DFT results

Compound  Case  Functional  Remark  Bader charge on the attacked W atom [e]  Bader charge on the leaving O atom [e]  Bader charge q of the F from the incoming molecule [e]  net Bader charge on the transferring H [e]
amorphous WO3  reaction W-O + HF → W-F + H-O of one molecule with one W-O bond, at one 1.69 Å bond picked as typical, with the attacked W bonded to 6 O, and the leaving O to 1 W, with the molecule beside it, before it reacts  r2SCAN+rVV10  a learned potential made the glass; its cells are open ones, with large voids  2.99  -0.87  -0.78  0.76